[vdW-DF-cx] monoclinic HfVTe4 (hafnium vanadium telluride) (P2/m), Bi replacing vanadium, 1 in 4 (remark: doubtful: it includes the strain energy of another functional's geometry): substitution energy = 1.20 eV
[PW91] tetragonal K2SbNbO6 (P4/mmm), W replacing Nb, 1 in 4 (remark: doubtful: it includes the strain energy of another functional's geometry): substitution energy = 1.01 eV
[LDA] hexagonal ordered Sn0.5Ge0.5 (P6_3mc), Al replacing Sn, 1 in 18 (remark: doubtful: it includes the strain energy of another functional's geometry): substitution energy = -0.05 eV
[PET-OMAD-S (machine-learned potential)] hexagonal CaCuP (calcium copper phosphide) (P6_3/mmc), Cd replacing Cu, 1 in 8: substitution energy = 0.95 eV
[PET-OMAD-S+D3(BJ) (machine-learned potential)] anatase-type SnO2, Bi replacing Sn, 1 in 10: substitution energy = 2.76 eV
[PET-MAD-S 1.6 (machine-learned potential)] triclinic InAl2Sb3 (indium aluminum antimonide) (P1), Ge replacing Al (site 4 of 4), 1 in 8: substitution energy = 0.96 eV
[PBE+D3(BJ)] MoVS4 (P-6m2), Cl substituting for S (next to 3 Mo), 1 in 16: substitution energy = 0.62 eV
[PET-OMat-S+D3(BJ) (machine-learned potential)] MgZn3S3Se (R3m), Ga substituting for Zn (next to 4 S), 1 in 12: substitution energy = 0.94 eV
[r2SCAN+D3(BJ)] BN, O replacing N in a sheet, 1 in 16: substitution energy = 2.00 eV
[RPBE] orthorhombic CoNi2S4 (cobalt nickel sulfide) (Fddd), Fe replacing Co, 1 in 4 (remark: doubtful: it includes the strain energy of another functional's geometry): substitution energy = 0.07 eV
[GGA-PBE] hexagonal CuInS2 (copper indium sulfide) (P6_3/mmc), Ni replacing Cu, 1 in 8: substitution energy = 1.05 eV
[PBE+D3(BJ)] tetragonal LiGaS2 (lithium gallium sulfide) (I-42d), As replacing S, 1 in 16 (remark: doubtful: it includes the strain energy of another functional's geometry): substitution energy = 2.71 eV
[r²SCAN] tetragonal InLiO (indium lithium oxide) (P4/mmm), F replacing O, 1 in 8: substitution energy = -2.11 eV
[GGA-PBE] 15R-SiC, B replacing C (site 4 of 5), 1 in 20 (remark: doubtful: it includes the strain energy of another functional's geometry): substitution energy = 2.01 eV
[SevenNet-0 (machine-learned potential)] monoclinic Hf2TiSnO8 (hafnium titanium tin oxide) (P2), N replacing O (site 4 of 4), 1 in 32: substitution energy = 4.56 eV
[AM05] ordered W0.5Mo0.5O2, Ru replacing Mo in a sheet, 1 in 6: substitution energy = 4.84 eV